With r2SCAN, we obtain for the (331) facet of La2Ti2O7 pyrochlore a specific surface energy of 0.91 J m⁻².